Simulation summary

compound	system	theory	remark	result
free-standing HfO$_{2}$ slab (parent phase: antipolar orthorhombic Pbca, orientation: (100), cation layers: 6)	reference cell for hkl: 10.0 × 5.2 × 5.0 Å, adsorbate loading per face: 2 H$_{2}$O per 26 Å²	r2SCAN+rVV10	not checked against measurements	mean bond length in cation layer 1 (counted from the surface, mean of both faces) 2.119 Å; mean bond length in cation layer 2 (counted from the surface, mean of both faces) 2.133 Å; mean bond length in cation layer 3 (counted from the surface, mean of both faces) 2.132 Å
free-standing (112) slab of tetragonal (P42/nmc) ZrO$_{2}$ with 8 cation layers	indices referred to a 3.6 × 3.6 × 5.2 Å cell, 3 O adsorbed as peroxide per 37 Å² surface cell on each side	r2SCAN+rVV10	not checked against measurements	mean bond length in cation layer 1 (counted from the surface, mean of both faces) 2.158 Å; mean bond length in cation layer 2 (counted from the surface, mean of both faces) 2.127 Å; mean bond length in cation layer 3 (counted from the surface, mean of both faces) 2.185 Å; mean bond length in cation layer 4 (counted from the surface, mean of both faces) 2.143 Å
a free-standing (011) film of 8 cation layers cut from polar orthorhombic (Pca21) Hf0.5Zr0.5O2	polar axis c, Hf and Zr in alternate planes, with 3 H2O taken up on each face per 37 Å² cell	r2SCAN+rVV10	not checked against measurements	mean bond length in cation layer 1 (counted from the polarization's positive face) 2.125 Å; mean bond length in cation layer 2 (counted from the polarization's positive face) 2.137 Å; mean bond length in cation layer 3 (counted from the polarization's positive face) 2.129 Å; mean bond length in cation layer 4 (counted from the polarization's positive face) 2.128 Å; mean bond length in cation layer 5 (counted from the polarization's positive face) 2.122 Å; mean bond length in cation layer 6 (counted from the polarization's positive face) 2.132 Å